When MgSn3N (Pm-3m) is calculated with PET-OMat-S (machine-learned potential), the energy of formation is 0.4 eV/atom. We ran SevenNet-l3i5 (machine-learned potential) on RuCo8 (I4/mmm) and found that its energy of formation is 0.0 eV/atom. We ran AM05 on tetragonal La$_2$Mn$_3$Si$_4$Zn (P$\bar{4}$m2, tetragonal) (NSP calculation) (remark: doubtful: it includes the strain energy of another functional's geometry) and found that its energy relative to the ferromagnetic start is 235.4 meV per Mn atom. We ran LDA on trigonal CuF$_6$Pb (P$\bar{3}$, trigonal) (remark: doubtful: it includes the strain energy of another functional's geometry) and found that its energy relative to the R-3 order is 18.87 meV/atom. When hexagonal Co$_3$In$_3$Pd$_2$ (P$\bar{6}$2m, hexagonal) is calculated with MACE-MPA-0 (machine-learned potential), the volume is 17 Å³/atom. We ran SCAN on Ba2SrZr3O9 (Pm) (on the lattice of Ba2SrTi3O9) (remark: doubtful) and found that its hole mass (harmonic mean over directions) is 0.751 m_e. When orthorhombic Co$_5$Ni$_3$ (Cmmm, orthorhombic) (under uniaxial strain of +2.25% in the [100] direction) is calculated with WC, the net moment is 1.3 μB/atom. When BaAg2GaSe4 (I-42m) is calculated with MS0, the volume is 26 Å³/atom. We ran rMS-RPBEl on hexagonal Al$_2$CCd (P6$_3$/mmc, hexagonal) (in the unit cell of GaAl$_2$C) and found that its density of states within about 0.2 eV of the Fermi level is 0.308 states/eV per atom. We ran GGA-PBEsol on trigonal CsIO$_6$Pt (P312, trigonal) and found that its shear modulus (Hill average) is 23.45 GPa, its Young's modulus (Hill average) is 61.76 GPa, its elastic constant C11 is 148.3 GPa, its elastic constant C12 is 77.40 GPa, its elastic constant C13 is 20.27 GPa and its elastic constant C33 is 57.58 GPa. When rhombohedral Pt$_6$STe$_5$ (R32, rhombohedral) is calculated with MS1, the volume is 20 Å³/atom. When SiC (P-4m2) (+1% biaxial strain in the (001) plane) is calculated with r²SCAN, the lattice constant a is 2.955 Å, the lattice constant c is 9.815 Å, the density is 3.107 g/cm³, the mean distance to the nearest neighbour is 1.808 Å, the shortest distance from C to its first shell of neighbours is 1.720 Å and the longest distance from C to its first shell of neighbours is 1.865 Å. In experiments on unstrained SiC (4H, P63mc), the density is 3.2 g/cm³.